Calculated properties

PBEsol run on Cu (Fm-3m), atomic hydrogen adsorbed on the (111) surface, unreconstructed vicinal (557), A-type steps, 12.4 Å terraces, one H per 7.6 Å of step, H in an fcc site at the step, bound to 1 edge and 2 terrace Cu atoms (remark: not checked against measurements) finished: energy relative to the most stable terrace site = -0.01 eV
PBEsol run on Ru (P63/mmc), atomic nitrogen adsorbed on the (0001) surface, N adsorbed in an hcp hollow at the close-packed B-type step ({111}-like microfacet) and coordinated to 1 edge and 2 terrace Ru, one adsorbate per 8.1 Å of step, unreconstructed stepped (01-19) surface, alternating A- and B-type steps, average terrace width 10.5 Å (remark: not checked against measurements) finished: energy relative to the most stable terrace site = 0.31 eV